Computed values

Calculations on LaFeN$_{2}$ in P3$_{1}$21, trigonal (T/K = 600) with r²SCAN yield a lattice thermal conductivity κ$_{L}$ of 3.8 W m⁻¹ K⁻¹, a lattice thermal conductivity κ$_{pure}$ of isotopically pure material of 3.8 W m⁻¹ K⁻¹, a κ$_{lat}$ (grain size 100 nm) of 2.5 W m⁻¹ K⁻¹, a phonon thermal diffusivity D$_{ph}$ of 1.4 mm²/s, a C$_{V}$/V of 2.64 MJ/(m³ K) and a heat-capacity-weighted anharmonic linewidth-to-frequency ratio in percent of 3.0.
Calculations on CsCaP$_{3}$O$_{9}$ in Pnma, orthorhombic with r²SCAN yield an average vibrational frequency of the cesium atoms of 58 1/cm, an average vibrational frequency of the calcium atoms of 231 1/cm, an average vibrational frequency of the phosphorus atoms of 633 1/cm and an average vibrational frequency of the oxygen atoms of 512 1/cm.
With r²SCAN, we obtain for Ca$_{4}$P$_{6}$N$_{12}$S in I$\bar{4}$3m, cubic a high-frequency dielectric constant of 3.78, an ionic dielectric constant of 7.09, a refractive index n of 1.94, an optical birefringence of 0.000, a R (below E$_{g}$) of 0.103 and an optical polarizability of 37.3 Å³ per formula unit.
With r²SCAN, we obtain for Zn$_{3}$Al$_{2}$SeS$_{5}$ in R3, rhombohedral (T/K = 300) a wavenumber below which modes carry 50% of the heat in a polycrystal with 100 nm grains of 57 1/cm and a wavenumber below which modes carry 90% of the heat in a polycrystal with 100 nm grains of 127 1/cm.